Calculated properties

Sc$_5$Pb$_4$ (C2/m)
functional: HSE06 hybrid DFT
volume per atom: 24 Å3/atom